First-principles data

Ta$_4$VC$_5$ (R-3m) was studied in GGA-PBEsol, where its density of states within about 0.4 eV of the Fermi level equals 0.384 states/eV per atom.
Within vdW-DF-cx, bromine replacing selenium (BrSe) (next to 3 Ti) in MoTiSe$_2$Te$_2$ (P3m1) (substitution level 1/8) is found to have a density of states within about 0.4 eV of the Fermi level of 0.421 states/eV per atom.
Within RPBE, a neutral Mo vacancy in TiMoC2 (R-3m) (28-atom cell) is found to have a density of states within about 0.4 eV of the Fermi level of 0.339 states/eV per atom.
Nb$_2$AsP (Imm2) was studied in GGA-PBEsol, where its density of states within about 0.4 eV of the Fermi level equals 0.270 states/eV per atom.
Within rVV10, Pb substituting for Ge in IrPdGe (P4/nmm) (1 in 8) is found to have a density of states within about 0.4 eV of the Fermi level of 0.678 states/eV per atom.
SnSi$_5$C$_4$Ge$_2$ (P3m1) was studied in GFN1-xTB (tight binding), where its density of states within about 0.4 eV of the Fermi level equals 0.112 states/eV per atom, its shear modulus (Hill average) equals 53.01 GPa, its Young's modulus (Hill average) equals 139.2 GPa, its elastic constant C11 equals 202.4 GPa, its elastic constant C12 equals 63.67 GPa and its elastic constant C13 equals 80.50 GPa.
TiVCo$_2$Si$_2$ (Pmn2$_1$) was studied in r²SCAN, where its density of states within about 0.4 eV of the Fermi level equals 0.702 states/eV per atom.
Within GGA-PBEsol, a substitutional zinc dopant (ZnAu) in Au (I4/mmm) ((001)-oriented, in-plane biaxial strain of +1.6%, 1 of 27 sites doped) (remark: doubtful: the k-mesh, or the interpolation on it, may be too coarse) is found to have a density of states within about 0.4 eV of the Fermi level of 0.286 states/eV per atom.
A neutral ruthenium vacancy (VRu) in CsCl-type RuSi (periodic cell with 32 atoms) was studied in r²SCAN+rVV10, where its density of states within about 0.4 eV of the Fermi level equals 0.188 states/eV per atom.
Boron replacing carbon (BC) in Nb$_2$AlC MAX phase (25% B doping) was studied in GGA-PBE, where its density of states within about 0.4 eV of the Fermi level equals 0.375 states/eV per atom.
Within GGA-PBE, C14 ScRu$_2$ is found to have a density of states within about 0.4 eV of the Fermi level of 1.036 states/eV per atom.
Within GGA-PBEsol, a neutral tungsten vacancy (VW) (next to 2 Mo and 6 W) in W$_6$Mo (C2/m) (periodic cell with 28 atoms) is found to have a density of states within about 0.4 eV of the Fermi level of 0.501 states/eV per atom.